Computed values

HISS predicts that Mg5C (space group R-3m) has a calculated bandgap energy of 0.0 eV.
r²SCAN gives scandium oxysulfide (Sc2O2S) (space group P-3m1) (uniaxially strained by -1.5% along [0001]) a calculated bandgap energy of 2.5 eV.